First-principles data

compound, symmetry, method, remark, top optical phonon [cm-1]
V6C3B, R3, PET-OMAD-S (machine-learned potential), without LO-TO splitting, 741
Ti4NiRh, P4/mmm, SevenNet-0 (machine-learned potential), without LO-TO splitting, 254
Na3CrBr6, P-31c, DFT-r2SCAN, without LO-TO splitting, 277
Pb2Pt2SSe3, P4mm, BEEF-vdW, without LO-TO splitting, 288
Mg3La3Pt2Li, P-62m, PET-OMat-S (machine-learned potential), without LO-TO splitting, 374
AuAg4Zn4, I4/mmm, MACE-MPA-0 (machine-learned potential), doubtful: it relaxed to a cell whose proportions differ from the given one's by over 8%; without LO-TO splitting, 148
Ag9Cu, P4/m, DFT-PBEsol, without LO-TO splitting, 182
LiZnIn2, R-3m, DFT-PBEsol, without LO-TO splitting, 331